Within r2SCAN+rVV10, the reaction O-GaMe2* + iPrOH → O-GaMe(OiPr)* + CH4 (co-reactant's ligand exchange; following O-H* + GaMe3 → O-GaMe2* + CH4; the grafted Ga is bonded to one O and one OH of the surface) on SiO2(101) (α-cristobalite, 4.9 single silanols/nm²) (1.63 nm² surface cell) (remark: not checked against measurements) is found to have an energy change on reactant adsorption (adsorbed minus separated) of -1.04 eV, a reaction energy after byproduct desorption, relative to the separated reactants of -0.98 eV, a reaction energy from separated reactants to separated products at the most favorable site found of -1.30 eV, a pre-desorption reaction energy E_rxn (vs. separated reactants) of -0.94 eV and a desorption energy of the gas-phase product of -0.04 eV. the reaction HCl + Zn(OH)(SeH)(H2O)2 → ZnCl(OH)(H2O)2 + SeH2 in aqueous solution (1 molar in pure water, molecules treated as undissociated, explicit solvent omitted) was studied in r2SCAN-D4/SMD//B3LYP-D4 (remark: checked against only a few measurements), where its reaction free energy at 25 °C equals -41.9 kJ mol⁻¹. Within r2SCAN+rVV10, an N atom (bonded to Ta of the surface) of adsorbed atomic N on TaN(100) (cubic, clean, distorted) (coverage 0.65 × 10¹⁴ cm⁻²) (remark: the thin slab distorts; the surface is metastable, as it has a lower form; a bond of the surface opens) is found to have a r(N_ads–Ta_surf) of 1.71 Å and a perpendicular height above the outermost heavy atom of the adsorbate-free substrate of 1.7 Å. Within rev-vdW-DF2, Ru(acac)2(CO)2 adsorbed on Ru(10-15) precovered with 5.9 NH per nm² (1.69 nm² cell, acac: acetylacetonate) (remark: the search may have missed a lower arrangement of the layer) is found to have a largest Ru-C bond length inside the adsorbate of 1.96 Å. Substitutional K on the Al site in ordered In0.25Al0.75As in P-43m (chemically ordered alloy) was studied in DD-RSH-CAM, where its luminescence band width at room temperature for capture of an electron by the defect with charge -1 equals 0.26 eV. Substitutional Hg on the Mg site in rocksalt magnesium oxide (N↑ − N↓ equivalent to 1 μB at q = -1 and 0 μB at q = -2) was studied in HSE06 hybrid DFT (remark: such energies were too low in their lab check), where its vertical defect-to-conduction-band transition energy, initial charge -2 equals 1.82 eV and its photon energy of vertical emission on hole capture at charge -2, if radiative equals 4.72 eV. Within HSE06 on r2SCAN+rVV10 geometries, Al-doped monoclinic Hf0.5Zr0.5O2 (P21/c) with Al on 6.25% of cation sites and charge-compensating vacancies on 1.56% of O sites (in-plane cell vectors of the polar phase's (001) plane scaled by +1% biaxial strain, own orientation of lowest energy, one special quasi-random Hf15Zr15Al2O63 cell) (remark: not checked against measurements) is found to have a total energy difference with respect to the Pca2_1 ferroelectric film of -60.1 meV per formula unit. Within r2SCAN ΔSCF, a Zn atom (neighbours O at 1.92, 1.94 and 2.08 Å; H at 1.59 Å; nearest metal Zn at 2.83 Å; 1.59 Å from the defect) at interstitial H (charge -1; as H on metal; nearest metals Zn at 1.6 Å, Zn at 1.8 Å, Ga at 3.1 Å, Ga at 3.1 Å and Zn at 3.3 Å) in amorphous gallium-zinc oxide (1:1 Ga:Zn) (remark: not checked against measurements; a learned potential made the glass; usually not the lowest form at this charge; without the cell's charged background, about 0.2 eV higher per unit of positive charge) is found to have a Zn 2p core-level binding energy shift relative to the Zn average in the defect-free film of -0.14 eV. The recoil ejection of ZnF from the surface of initially bare amorphous InGaZnO4 surface with O replaced by 2 F (7.7 per nm²) (kick along the outward normal to the group ZnF as a whole with ligands that it shared with its neighbours, which has 1 Zn-O, 3 Zn-F and 1 F-Ga bonds to the surface and whose Zn lies 1.01 Å below the highest atom, 1.16 nm² cell at 0 K, one trajectory after a recoil of 7.113 eV) was studied in r2SCAN molecular dynamics (remark: may be off, as the trajectory didn't conserve energy well; a learned potential made the glass), where its emission angle θ with respect to the surface normal as the ZnF2 comes clear equals 30 degrees, its in-plane translational energy of ZnF2 on leaving the surface equals 0.22 eV, its rotational and vibrational kinetic energy of ZnF2 on leaving the surface equals 0.74 eV, its E_kin of the slab at the instant the ejected ZnF2 clears the surface equals 0.88 eV and its largest slab-atom displacement at the moment the ejected ZnF2 comes clear equals 1.23 Å. Within collision-limit rate theory on PBE0-D3(BJ)//ωB97X-D3(BJ), the gas-phase abstraction Rh(EtCp)(chd) + Br → Rh(cyclo[C(CH2CH2)CHCHCHCH])(chd) + HBr (chd: 1,3-cyclohexadiene) (remark: not checked against measurements; no saddle was found, and the real rate may be far lower) is found to have a log10 of an upper limit on the rate constant (cm³ molecule⁻¹ s⁻¹) at 100 °C in the high-pressure limit of -14.9, a log10 of an upper limit on the rate constant (cm³ molecule⁻¹ s⁻¹) at 200 °C in the high-pressure limit of -13.3, a log10 of an upper limit on the rate constant (cm³ molecule⁻¹ s⁻¹) at 300 °C in the high-pressure limit of -12.2 and a log10 of an upper limit on the rate constant (cm³ molecule⁻¹ s⁻¹) at 400 °C in the high-pressure limit of -11.5. gaseous MgMeCl (name: chloro(methyl)magnesium) was studied in G0W0@ωB97X-D3(BJ)//ωB97X-D3(BJ), where its IE of occupied level 1, numbered from the top with degenerate levels merged equals 10.1 eV. Within r2SCAN meta-GGA, an O atom (bonded to 2 Ga and 1 Zn; 2.76 Å from the defect) at an O vacancy with one H 2.0 Å away (charge -1; as H on metal; the missing O was bonded to 3 Ga; the metals nearest to the vacant site are Ga at 1.2 Å, Ga at 1.5 Å, Ga at 2.9 Å, Ga at 3.3 Å and Ga at 3.5 Å) in amorphous gallium-zinc oxide (5:1 Ga:Zn) (remark: not checked against measurements; a learned potential made the glass; metals trap two of the electrons; includes a lasting rearrangement of the glass; without the cell's charged background, about 0.2 eV higher per unit of positive charge; with the core hole its sign may differ) is found to have an initial-state contribution to the O 1s binding energy shift from the average over O atoms in the defect-free film of -0.51 eV and an initial-state contribution to the O 1s binding energy shift, referenced to the same atom with no defect present of -0.12 eV. A surface Zr atom (bonded to 6 O, and to F of the adsorbate; 1.6 Å below the adsorbate-free surface's top heavy atom; one of 2 alike) beside intact adsorbed HfF4 on hydroxylated monoclinic ZrO2(-111) surface (4.5 bridging OH/nm²) (coverage 0.75 × 10¹⁴ cm⁻²) was studied in PBEsol ΔSCF on r2SCAN+rVV10 geometries (remark: its lab check passed, but had no case like this; its calibration, in a metal, may not carry over; a bond of the surface opens; less sure for a transition metal in a compound), where its Zr 3d5/2 binding energy (referenced to the vacuum level of the adsorbate-free surface, calibrated to one measured line) equals 185.88 eV. Within DFT-LDA, anatase TiO2 with 1 Zn for Ti and 2 Ta for Ti in 16 formula units (lowest arrangement found, stress-free, space group P-4m2, the ideal anatase cell's axes a ≤ b) (remark: not checked against measurements) is found to have a lattice constant a of 3.753 Å, a b lattice parameter of 3.753 Å, a c of 9.631 Å and a unit-cell volume per formula unit (V/Z) of 33.92 Å3. Within r2SCAN+rVV10, the etch step (*N)3Si(OH) + H2O(g) + H2O(g) → (*N)2Si(OH)2 + *NH + H2O(g) (H2O breaking the Si-N back bond, with a second H2O as the proton's relay) on a-Si3N4 surface at coverages of 4.3 nm⁻² for NH2 and 4.3 nm⁻² for NH (Si site with initial bond lengths Si-O 1.65 Å and Si-N 1.73, 1.78, 1.79 Å, breaking the 1.78 Å bond, 1.16 nm² cell) (remark: not checked against measurements; one patch of a glass that a learned potential made; one site of one small amorphous model; the surface is metastable, as it has a lower form) is found to have an energy of co-adsorption of both molecules prior to reaction (exothermic negative) of -1.46 eV and a reaction energy from separated reactants to separated products at the most favorable site found of -1.72 eV. Within ωB97X-D3(BJ), the product complex of the gas-phase protolysis Ta((CH3)3CN)(N(CH3)2)3 + HI → Ta((CH3)3CN)(N(CH3)2)2I + HN(CH3)2 (singlet spin state) is found to have an interatomic distance R(Ta-N) for the bond cleaved during the reaction of 2.42 Å, a Mayer bond order (MBO) of the Ta–N bond cleaved during the reaction of 0.34, an interatomic distance R(H-I) for the bond cleaved during the reaction of 2.93 Å, a Mayer bond order (MBO) of the H–I bond cleaved during the reaction of 0.00, a r(Ta–I) for the bond made in the reaction of 2.80 Å and a Mayer bond index of the Ta-I bond that the reaction creates of 0.87.